Simulation summary

MnPd4Au3 [I4/mmm], (112) surface
functional: r2SCAN meta-GGA
γ<sub>surf</sub>: 1.45 J/m^2

ordered AlSb<sub>0.75</sub>As<sub>0.25</sub> [I-42m]
functional: r²SCAN+rVV10
E<sub>f</sub>: -0.31 eV atom⁻¹

Er<sub>2</sub>CuSe [Cmcm]
functional: r2SCAN meta-GGA
lowest principal value of ρ<sub>e</sub>-ph at room temperature from r2SCAN with any correction for spin-orbit interaction: 31.03 uOhm cm

In2S [P-3m1]
functional: DFT (PBEsol)
logarithmically averaged phonon energy ħω_log: 8.4 meV
defect-free London length λ<sub>L</sub>: 50 nm
coherence length ξ of the defect-free superconductor: 120 nm
relative spread of the superconducting gap Δ<sub>k</sub> across the Fermi surface: 28 %
twice the first moment of the Eliashberg function α²F(ω): 148 meV²